First-principles data

We ran HSE06 on rhombohedral SrPdAs₂O₆ in R3m, no. 160 (remark: doubtful) and found that its directionally averaged hole effective mass (harmonic mean) is 5.812 m₀.
We ran r2SCAN+D3(BJ) on rhombohedral Lu₂S₃ in R3̄m, no. 166 ((0001) in-plane biaxial strain of -1%) and found that its directionally averaged hole effective mass (harmonic mean) is 0.758 m₀, its ΔE vs. the undeformed cell is 2.466 meV/atom and its mean in-plane stress (negative in compression) is -1.334 GPa.
When orthorhombic BaLaKS₃ in Cmcm, no. 63 is calculated with r2SCAN (remark: doubtful: the cell's symmetry or starting geometry may have kept it from a lower structure), the directionally averaged hole effective mass (harmonic mean) is 2.209 m₀.
We ran PBEsol on KSbSeTe in R3m and found that its directionally averaged hole effective mass (harmonic mean) is 1.103 m₀.
When triclinic C₁₆H₁₁ClO in P1, no. 1 (under uniaxial strain of +0.75% in the [010] direction) is calculated with rVV10, the directionally averaged hole effective mass (harmonic mean) is 2.645 m₀, the ΔE vs. the undeformed cell is 0.010 meV/atom and the uniaxial tensile stress (negative in compression) is 0.063 GPa.
When trigonal Cd₅ZnS₃Se₃ in P3m1, no. 156 ((101̄0) in-plane biaxial strain of -2.25%) is calculated with PBEsol, the directionally averaged hole effective mass (harmonic mean) is 0.233 m₀, the ΔE vs. the undeformed cell is 6.819 meV/atom and the mean in-plane stress (negative in compression) is -1.769 GPa.
When monoclinic C₅H₁₀N₂Te₂ in C2/c, no. 15 is calculated with r2SCAN+D4, the directionally averaged hole effective mass (harmonic mean) is 1.264 m₀.
We ran HSE06 on orthorhombic LiGeN in Pnma, no. 62 (remark: doubtful) and found that its directionally averaged hole effective mass (harmonic mean) is 1.366 m₀.
We ran TASK on monoclinic SrSnSe₂ in Cm, no. 8 and found that its directionally averaged hole effective mass (harmonic mean) is 0.163 m₀.
We ran rMS-RPBEl on rhombohedral LiN₃ in R3̄m, no. 166 (remark: doubtful) and found that its directionally averaged hole effective mass (harmonic mean) is 2.236 m₀.
We ran rVV10 on orthorhombic C₄H₆Te₂ in Fdd2, no. 43 and found that its directionally averaged hole effective mass (harmonic mean) is 2.028 m₀.
When triclinic C₁₂H₁₀Cl₂HgN₂O₄ in P1̄, no. 2 ((001) in-plane biaxial strain of -1.5%) is calculated with rVV10 (remark: doubtful), the directionally averaged hole effective mass (harmonic mean) is 2.030 m₀.
We ran r2SCAN+rVV10 on monoclinic SnS₂O₈ in C2/m, no. 12 (remark: doubtful) and found that its directionally averaged hole effective mass (harmonic mean) is 5.394 m₀.
When orthorhombic Sb₄N₆S in Pnnm, no. 58 is calculated with r2SCAN, the directionally averaged hole effective mass (harmonic mean) is 2.206 m₀, the shear modulus (VRH average) is 18.06 GPa, the isotropic Young's modulus in the Voigt–Reuss–Hill (VRH) scheme is 46.77 GPa, the Poisson's ratio νH in the Hill approximation is 0.294 and the polycrystalline P-wave velocity is 3.822 km/s.
When tetragonal Mg₂AuInS₄ in I4̄2m, no. 121 ((001) in-plane biaxial strain of +1%) is calculated with r2SCAN, the directionally averaged hole effective mass (harmonic mean) is 0.574 m₀, the ΔE vs. the undeformed cell is 0.736 meV/atom and the mean in-plane stress (negative in compression) is 0.524 GPa.
We ran HSE06+D3 on triclinic C₁₀H₁₄O₄Pt in P1̄, no. 2 (pressure: 4 GPa) (remark: doubtful: two programs disagree under rVV10) and found that its directionally averaged hole effective mass (harmonic mean) is 1.308 m₀.